Simulation summary

| crystal | symmetry | case | theory | frequency below which heat is carried (50%) [cm-1] | frequency below which heat is carried (90%) [cm-1] |
|---|---|---|---|---|---|
| kesterite-type Cu2ZnSiSe4 | - | at 600 kelvin | DFT-r2SCAN | 30 | 63 |
| CaMn(BO3)2 | R-3 | at 300 K | r²SCAN+U | 99 | 241 |